gold dialuminide (AuAl₂) (Fm3̄m, No. 225), He trapped at a vacancy of Al, V_Al-trapped He, 7 Al/6 Au coordination, V_Al formation counted, referenced to He(g) and pure Al
functional: r²SCAN+rVV10 on rescaled r²SCAN geometries
remark: not checked against measurements; a site further from the vacancy may bind it more
energy of solution ΔE_sol (ZPE not included): 3.03 eV
energy of solution corrected for zero-point vibrations using r2SCAN frequencies: 3.11 eV